DFT results

crystal & symmetry & system & functional & remark & result \\
\hline
rhombohedral boron nitride & - & hydrogen at an interstitial site (H_i) & r2SCAN+rVV10, against HSE06's band edges & - & defect's donor level, below the conduction-band bottom 2.43 eV; defect's acceptor level, above the valence-band top 2.97 eV; defect's deepest level, from the nearer band edge 2.43 eV; formation energy of interstitial H⁺ at the valence-band top -0.19 eV \\
SmCoGe2 & Cmcm & (061) surface & r²SCAN & - & surface energy 0.99 J/m² \\
AgPd7O12 & P2/m & (10-1) surface & r2SCAN+U & - & work function 6.01 eV \\
ZnRb2SiTe4 & #121 & - & r²SCAN & - & shear modulus 11 GPa; Young's modulus 29 GPa \\
Mn2Cu2In3 & Pnma & (001) surface & r²SCAN & - & work function 4.22 eV \\
Ba12Sr4Ca7GeMo8O48 & Cm & (110) surface & r²SCAN & - & surface energy 0.92 J/m² \\
YPtAs & P-6m2 & - & r²SCAN & - & net magnetic moment 0.00 μB per atom \\
Ba2SrTi2O7 & I4mm & - & r²SCAN & - & formation energy -3.34 eV per atom \\
YLiGeS3 & #11 & - & r2SCAN+rVV10 & - & formation energy -1.44 eV per atom \\
SnZnRu2 & #225 & - & r2SCAN+rVV10 & - & density 10.86 g/cm³; energy above competing phases 64 meV/atom; cohesive energy 4.71 eV/atom; states at Fermi level 0.85 per eV per atom \\
VHf15Mg15UB64 & #191 & - & GGA-PBEsol & the magnetic order is undecided & largest atomic moment 0.62 μB; magnetisation 0.01 T; size of the spin polarisation at Fermi level 10 % \\
ZnAl6As4Se4 & F-43m & Be on Al's site & a hydrogen-like model (on r2SCAN+rVV10's band mass) & a hydrogen-like estimate & dopant acceptor level above the valence-band top 0.10 eV; defect's deepest level, from the nearer band edge 0.10 eV \\
H4OHgF4 & #164 & - & r2SCAN+rVV10 & - & net magnetic moment 0.00 μB per atom \\
Zr7N8 & #2 & - & r²SCAN & - & theoretical band gap 0.00 eV \\
LiFeB2O5 & P-1 & - & r2SCAN+U & - & density 3.24 g/cm³; energy above competing phases 59 meV/atom \\
Föppl-structure lithium peroxide (10-10) & - & - & r²SCAN & - & ionization potential 3.64 eV \\